Calculated properties

We ran DD-r2SCAN on a nitrogen monovacancy in AlN (most stable configuration of each charge state) (remark: not checked against measurements) and found that its lowest principal value of the elastic dipole (positive if it expands the crystal) (charge 0) is -3.8 eV, its middle principal value of the elastic dipole (positive if it expands the crystal) (charge 0) is -2.4 eV and its highest principal value of the elastic dipole (positive if it expands the crystal) (charge 0) is 5.3 eV.

We ran PBEsol on r2SCAN geometries on Ta-site Ge in amorphous Ta36Si14N50 (averaged over sites) (remark: not checked against measurements; a learned potential made the glass; only 1 site gave a value) and found that its substitution energy (against bulk Ge and bulk Ta) is 1.98 eV.

We ran CCSD(T)//ωB97X-D3(BJ) on dissociative ionization of gaseous GaCl3(PH3) by electron impact to give GaCl3 + PH3⁺ + 2 e⁻ (remark: not checked against measurements) and found that its thermochemical threshold energy at 0 K is 10.48 eV.

We ran DFT (r2SCAN) on an In atom (neighbours O at 2.07, 2.07 and 2.12 Å; nearest metal Zn at 2.99 Å; 3.38 Å from the defect) with the most spin in its sphere at an O vacancy holding one H (charge 0; as H on metal; the missing O was bonded to 3 In and 1 Zn; nearest metals Zn at 1.9 Å, In at 2.2 Å, In at 2.8 Å, In at 3.4 Å and Zn at 3.8 Å) in amorphous In-Ga-Zn-O (In:Ga:Zn = 1:1:2) (remark: a learned potential made the glass; this form is never the stable one in HSE06) and found that its net s spin on the atom (in its PAW sphere) is 0.120 electrons, its net p spin on the atom (in its PAW sphere) is 0.088 electrons and its net d spin on the atom (in its PAW sphere) is 0.004 electrons.